Computed values

Within ωB97M-V/C-PCM//B3LYP-D4, HCl attack on Ga(OH)2(H2O)–OIn(OH)2(H2O) with rupture of the Ga–O bond in aqueous solution (molecular model of indium, gallium, zinc or tin oxides such as IGZO or ITO) (extra explicit H2O: 3, etchant: 1 mol/L, preassociated, pathway: metal binds incoming ligand first) (remark: this method missed its lab check; the metal has fewer neighbors than in many solids, so may react far more easily than its film; the metal may hold too few waters; ωB97M-V's barriers on metals are below measured ones; forms with a further bridge, which can be much lower, were left out) is found to have a Gibbs energy barrier at 25 °C (largest rise from the reactants or any minimum reached first) of 29.5 kJ/mol and a log10 of the Eyring rate per bond in s⁻¹ (25 °C, 1 mol/L of preassociated etchant) of 7.6.
the acid dissociation [Sn(C2HO4)(H2O)3]⁺(aq) ⇌ [Sn(C2O4)(H2O)2](aq) + H2O + H⁺(aq) (ligand, in any protonation state: oxalate) was studied in PBE0-D3(BJ)/SMD//B3LYP-D4 with no outer waters and a literature proton hydration energy (remark: the same calculation in ωB97M-V/SMD missed its lab check; the method's mean absolute error on like measurements is 4.1 log units), where its pKa at 25 °C equals -4.6.
Tc on Hf's site in monoclinic HfO2 (P21/c) (charge -1, spin 1, about C1 symmetry, nucleus: O with 2 Hf at 2.03 to 2.10 Å and 1 Tc at 2.09 Å, 2.09 Å from the atom with the most spin) was studied in DFT-HSE06, where its principal ¹⁷O hyperfine value (smallest in size) equals -2.76 MHz, its principal ¹⁷O hyperfine value (middle in size) equals 3.85 MHz, its principal ¹⁷O hyperfine value (largest in size) equals 5.89 MHz and its core-polarization part of the isotropic ¹⁷O hyperfine coupling equals 1.21 MHz.
the reaction Rh(EtCp)(chd)* → Rh(cyclo[CH2CHCHCHCHCH])(EtCp)* + H* on Rh(100) (chd: 1,3-cyclohexadiene) was studied in RPBE//rev-vdW-DF2 (remark: a lower path, on which other bonds change too, may exist), where its energy of the transition state relative to the gas-phase reactant equals 1.05 eV.